## AlP/Ga0.9375Al0.0625P heterojunction, coherently strained to (001)-oriented AlP
HSE06+SOC results
conduction band offset (Ga0.9375Al0.0625P relative to AlP): 0.507 eV
valence band offset (AlP relative to Ga0.9375Al0.0625P): -0.593 eV
theoretical band gap of AlP: 2.250 eV
theoretical band gap of Ga0.9375Al0.0625P: 2.164 eV

## Pd3Sn–ZnO(000-1) interface
r²SCAN with HSE06 band edges results
remark: this method failed its lab check
barrier height ΦBn: 0.58 eV
barrier height ΦBp: 1.92 eV